1. a-InGaZnO (In:Ga:Zn = 10:1:1), Zn atom (bonded to 5 O; 2.34 Å from the defect) at an O vacancy holding two H (charge +2; as one H on metal and a hydroxyl; the missing O was bonded to 2 In, 1 Ga and 1 Zn; nearest metals In at 2.1 Å, Zn at 2.2 Å, In at 2.2 Å, Ga at 2.4 Å and Ga at 3.7 Å): LAK on r²SCAN geometries (remark: such values missed their lab check; a learned potential made the glass) electric quadrupole interaction constant C_Q(⁶⁷Zn) 10.9 MHz
2. gaseous SnBr3I, name: tribromoiodotin: binary-encounter-Bethe (BEB) theory on Hartree-Fock orbitals with an ωB97M-V threshold (remark: not checked against measurements) total electron-impact ionization cross section at the peak 19.7 Å², energy of the electron-impact ionisation cross-section maximum 60 eV
3. (benzene)(1,3-cyclohexadiene)ruthenium adsorbed on Mo(110), with half a layer of O in threefold hollows (2×1), coverage 0.89 per nm², reacted: split into RuC6H8 (on Mo and O) and C6H6 (unbound), 6 Ru-C bonds opened: r²SCAN+rVV10 (remark: not checked against measurements; other products may be lower) reactive adsorption energy from the gas (negative if exothermic) -2.25 eV
4. Mo→Ni substitution (Mo in place of Ni) at the Σ3 (111)[1-10] symmetric tilt GB in CsCl-structure NiAl, one impurity atom per 0.57 nm²: RPBE (remark: not checked against measurements) solute binding energy at the most stable site relative to a substitutional site in bulk NiAl, negative if bound -0.36 eV
5. clean (110) surface of GaAs, reaction GaCH3(g) → GaCH3* (adsorption of a growth species), 1.35 nm² slab cell: r²SCAN+rVV10 (remark: not checked against measurements) adsorption energy E_ads (negative if bound) -1.92 eV
6. anatase TiO₂/GeO₂ (100) superlattice, 1/1 cation-plane stacking, zero stress, P21/m symmetry: HSE06 on r²SCAN+rVV10 geometries (remark: not checked against measurements) calculated E_gap 3.8 eV
7. otherwise H-terminated GaN(0001), reaction GaH(g) + NH2* → NH(GaH2)* (insertion in a surface bond) at a surface Ga atom, H on 3 of every 4 surface atoms, including a neighbouring Ga, 1.05 nm² slab cell: rev-vdW-DF2//r²SCAN+rVV10 (remark: not checked against measurements; the surface rearranged as it relaxed) adsorption energy before reaction (negative if bound) -2.64 eV, energy of reaction, from isolated reactants to product -1.71 eV
8. 5-layer stack of BN in Ab Ca Ab Bc Ca stacking, stacking sequence read from the bottom up, capital letters denote anions: DFT-LDA (remark: not checked against measurements) van der Waals gap between the facing atomic planes of layers 1 and 2 from the bottom 3.224 angstrom, van der Waals gap between the facing atomic planes of layers 2 and 3 from the bottom 3.229 angstrom, van der Waals gap between the facing atomic planes of layers 3 and 4 from the bottom 3.233 angstrom, van der Waals gap between the facing atomic planes of layers 4 and 5 from the bottom 3.228 angstrom
9. gas-phase reaction SnH3(NH2) → SnH2 + NH3: ωB97M(2)//PBE0-D3(BJ) (remark: not checked against measurements) enthalpy of reaction at 298 K 69.9 kJ/mol
10. appearance of H⁺ from gaseous CoHCl₂ under electron impact (co-products: CoCl₂ + 2 e⁻): B2GP-PLYP-D3(BJ)//ωB97X-D3(BJ) (remark: not checked against measurements; spin-contaminated) thermodynamic threshold energy at 0 K 14.41 eV
11. wurtzite AlN with In on 4.17% of the cation sites, stress-free, one quasi-random Al46In2N48 cell: HSE06 on r²SCAN+rVV10 geometries (remark: this method missed its lab check) calculated E_gap (counting any defect levels) 5.2 eV
12. m-phase ZrO₂ (P21/c) containing gallium at 12.5% and tantalum at 12.5% of all cations, zero stress, one Zr₂₄Ga₄Ta₄O₆₄ special quasirandom structure (SQS): r2SCAN meta-GGA (remark: not checked against measurements) orientationally averaged ε∞ 4.87
13. isomerization of the cyclic adsorbate cyclo[CCCH(O)CHCHCH]* to ring-opened CCHCHCHCH(C)O* on Ru(10-15): harmonic transition-state theory on r²SCAN+rVV10//rev-vdW-DF2 (remark: the same calculation in rev-vdW-DF2 missed its lab check on barriers) 200 °C forward rate constant, log10(k/s⁻¹) 6.1, 300 °C forward rate constant, log10(k/s⁻¹) 7.3, 400 °C forward rate constant, log10(k/s⁻¹) 8.2, log10(k_−1/s⁻¹), reverse step, T = 300 °C 3.2
14. amorphous InGaZnO₄ (a-InGaZnO₄), O atom (neighbours Ga at 1.88 Å (which has 4 O), Zn at 2.04 Å (4 O), Zn at 2.04 Å (5 O), In at 2.14 Å (5 O)), no defects, quench #6, broadening = 1 eV, energy calibrated to expt. ZnO peak: r²SCAN with a full core hole (remark: not checked against measurements; a learned potential made the glass) maximum cross-section σ_max of the 1st of 3 O K-edge absorption peaks 1.15 Mb, O K-edge absorption cross section at the 2nd of 3 peaks 0.89 Mb, σ_peak (O K-edge XAS, peak 3 of 3) 0.36 Mb
15. SiH2(NMe2)2 adsorbed on a free monolayer of MoS2, intact molecule, surface coverage 0.72 nm^-2: rev-vdW-DF2//r²SCAN+rVV10 (remark: not checked against measurements) binding energy to the surface (negative if bound) -0.47 eV
16. P42/nmc tetragonal HfO₂ containing 3.12% lanthanum and 3.12% niobium on the metal sites, zero stress, one Hf₃₀LaNbO₆₄ special quasirandom structure (SQS): HSE06 on r²SCAN+rVV10 geometries (remark: the same calculation in r2SCAN+rVV10 missed its lab check; the tetragonal cell is distorted, and is tetragonal only on average) total energy difference with respect to the polar Pca2_1 polymorph 52.2 meV per formula unit
17. gaseous OsO3⁺, doublet, cation of: osmium trioxide: ωB97X-D3(BJ) zero-point vibrational energy 0.259 eV
18. 4H-SiC, Al_Si-Fᵢ pair, 4H polytype, charge 0, Cs symmetry, atom: the defect's F, with 1 C and 1 Al as neighbours: r2SCAN meta-GGA maximum eigenvalue of the atom's 3×3 on-site Hessian block (all other atoms frozen) 43.5 eV/Å², middle eigenvalue of the on-site force-constant matrix with all other atoms held fixed 4.90 eV/Å², smallest eigenvalue of the on-site force-constant matrix with all other atoms held fixed 1.43 eV/Å²
19. C15 Laves phase BaPd2 in Fd-3m, r2SCAN structure: r²SCAN + spin-orbit coupling specific Sharvin conductance, (001) plane 0.126 ×10¹⁵ S/m², specific Sharvin conductance, (110) plane 0.128 ×10¹⁵ S/m², specific Sharvin conductance, (111) plane 0.133 ×10¹⁵ S/m²
20. AlCl3 adsorbed on Al-terminated RuAl(100) precovered with 3.1 (Cp) per nm², 1.61 nm² cell: r²SCAN+rVV10//rev-vdW-DF2 (remark: the same calculation in rev-vdW-DF2 missed its lab check on clean surfaces; an adsorbed state may be short-lived; the clean surface's cell may differ in width; it binds differently on the clean surface) ΔE_ads relative to the clean surface (positive = weaker adsorption) 1.26 eV
21. clean (111) facet of Pt, dicarbonyl(methylcyclopentadienyl)(nitrosyl)molybdenum adsorbed, lateral cell area: 1.07 nm²: r²SCAN+rVV10 (remark: its electronic state is in doubt) ΔE_ads for the molecularly adsorbed state (negative = stable) -3.29 eV
22. gas-phase reaction Al(N(CH3)2)2(iPr-amd) → AlH(N(CH3)2)(iPr-amd) + CH3NCH2, iPr-amd: N,N'-diisopropylacetamidinate: rev-vdW-DF2//PBE0-D3(BJ) (remark: not checked against measurements) enthalpy of reaction at 298 K 154.3 kJ/mol
23. B2 PdLu, structure optimized with r2SCAN: HSE06 + Boltzmann transport with a constant mean free path (remark: not checked against measurements) transverse orbital magnetoresistance Δρ/ρ at Bλ = 100 T nm (averaged over three axes) 0.52 %, transverse orbital magnetoresistance Δρ/ρ at Bλ = 1000 T nm (averaged over three axes) 14 %, ordinary (orbital) longitudinal magnetoresistance averaged over three axes at a field–mean-free-path product of 100 T nm 0.43 %, ordinary (orbital) longitudinal magnetoresistance averaged over three axes at a field–mean-free-path product of 1000 T nm 9.6 %
24. hydroxylated m-HfO₂(-111) slab with 2.3 singly coordinated and 2.3 bridge-bonded OH groups per nm² of surface, O atom (bonded to H and O, and to Hf of the surface; donating an H bond to O) of intact adsorbed H2O2, θ = 0.76 nm⁻²: r²SCAN ΔSCF on r²SCAN+rVV10 geometries (remark: not checked against measurements; less sure, as electrons probably drifted into a level that the hole pulls down) O 1s BE shift (ref. O bound to H and O in H₂O₂ gas) -2.14 eV, final-state (screening) part of the O 1s shift (relative to O bonded to H and O in gaseous H2O2) -2.40 eV